| Crystal | Case | Theory | Remark | Result |
|---|---|---|---|---|
| gas-phase reaction TiBr4 + NH3 → TiBr3(NH2) + HBr | - | ωB97M(2)//PBE0-D3(BJ) | not checked against measurements | heat of reaction at 298 K (ΔH, negative if exothermic) 73.6 kJ/mol |
| gas-phase reaction Si5H12 + HF → Si(SiH3)3F + SiH4 | - | ωB97M-V//PBE0-D3(BJ) | not checked against measurements | heat of reaction at 298 K (ΔH, negative if exothermic) -89.5 kJ/mol; Δ_rG (298 K, 1 bar) -91 kJ/mol; Δ_rG (500 K, 1 bar) -95 kJ/mol; Δ_rG (700 K, 1 bar) -98 kJ/mol |
| gas-phase reaction LaCp3 + H2O → LaCp2(OH) + CpH | - | ωB97M(2)//PBE0-D3(BJ) | not checked against measurements | heat of reaction at 298 K (ΔH, negative if exothermic) 58.0 kJ/mol |
| metathesis reaction MoO2Br2 + Al(C2H5)3 → MoO2(C2H5)Br + Al(C2H5)2Br in the gas phase | - | r2SCAN-D4//ωB97X-D3(BJ) | not checked against measurements | heat of reaction ΔH at 298 K -57.1 kJ/mol |
| gas-phase reaction GaCl2(NEtMe) → GaHCl2 + MeN=CHMe | - | CCSD(T)//PBE0-D3(BJ) | not checked against measurements | heat of reaction at 298 K (ΔH, negative if exothermic) 116.0 kJ/mol |
| gas-phase reaction InCl2(NHMe) → InHCl2 + HN=CH2 | - | PBE0-D3(BJ) | not checked against measurements | heat of reaction at 298 K (ΔH, negative if exothermic) 116.1 kJ/mol; ΔS of reaction at T = 298 K and p = 1 bar 151 J/(mol K) |
| oxidative addition reaction RhCl3 + H2 → RhH2Cl3 in the gas phase | - | r2SCAN-D4//ωB97X-D3(BJ) | the same calculation in ωB97M-V missed its lab check on transition metals' reaction enthalpies; a ground state's spin is unsure; a species has a lower, rearranged form; the bond is only partly broken in the product | heat of reaction ΔH at 298 K -19.2 kJ/mol |
| gas-phase reaction Ir(thd)(C2H4)2 + NH3 → Ir(NH2)(C2H4)2 + Hthd | thd: 2,2,6,6-tetramethyl-3,5-heptanedionato | ωB97M(2)//PBE0-D3(BJ) | not checked against measurements | heat of reaction at 298 K (ΔH, negative if exothermic) 182.8 kJ/mol |